First-principles data

chlorinated monoclinic HfO2(-111), with 2.3 terminal Cl and 6.9 bridging Cl per nm², recoil ejection of HfCl from the surface, kick along the outward normal to the group HfCl as a whole with ligands that it shared with its neighbours, which has 6 Hf-O, 1 Hf-Cl and 1 Cl-Hf bonds to the surface and whose Hf lies 2.88 Å below the highest atom, 1.31 nm² cell at 0 K by r²SCAN (remark: not checked against measurements) → energy to remove a neutral HfCl fragment to infinity without any relaxation 20.71 eV